Q: What does DD-PBE0 on HSE06 geometries give for W on Hf's site next to Y on Hf's site in monoclinic HfO2 in P21/c (charge 0, spin 1/2, about C1 symmetry, nucleus: O with 1 W at 1.96 Å, 1 Hf at 2.04 Å and 1 Y at 2.19 Å, 1.96 Å from the atom with the most spin)?
A: The isotropic ¹⁷O hyperfine coupling a is 1.73 MHz, the axial ¹⁷O hyperfine coupling b (A∥ = a + 2b) is -4.25 MHz, the quadrupole coupling eQVzz/h of ¹⁷O is -3.04 MHz and the net spin on the atom (in its Voronoi cell) is 0.028 electrons.